Calculated properties

According to DFT-PBEsol, Ta4W [C2/m] has a calculated Eg of 0.00 eV.

At the EAM (force field) level, CoPt3Al12 [P4/mmm] (-2.25% biaxial strain in the (001) plane, other dimensions held) shows a strain-induced change in total energy of 15.64 meV per atom and a ⟨σ∥⟩ (tension positive) of -7.634 GPa.

At the DFT-r2SCAN level, PbSiGe2 [Amm2] shows a V/N of 26.1 Å³/atom.

According to DFT-r2SCAN, ZrLaNO2 [Pmma] has a calculated density of 6.349 g cm⁻³, a ⟨dNN⟩ of 2.157 angstrom, an a-axis length of 5.995 angstrom, a cell parameter along the b axis of 3.989 angstrom, a unit-cell parameter c of 6.041 angstrom and an average distance from the Zr site to its 6 nearest neighbors of 2.105 angstrom.

According to RPA@r²SCAN, Ga2AlN2P [Imm2] has a formation energy per atom of -0.63 eV per atom.

At the DFT (LDA) level, CuPt5Co4 [P4/mmm] shows a softest optical mode frequency at q = 0 (negative if unstable) of 48.16 1/cm.

According to PBEsol+DMFT, Fe5TiB2 [Immm] has a largest persistent d-electron local moment in the paramagnet of 1.459 μ_B and a maximum instantaneous local moment of a d shell of 2.155 μ_B.

According to MS2, Ga2AgMg6 [P-62m] (using the Mg6CuGa2 cell parameters) has an electronic DOS in a window of about ±0.2 eV centered on the Fermi energy of 0.354 states/eV per atom.